- gaseous antimony trihydride (SbH3), Sb atom (bonded to 3 H), single molecule in vacuum: r²SCAN+rVV10 bond distance R(Sb–H) 1.71 Å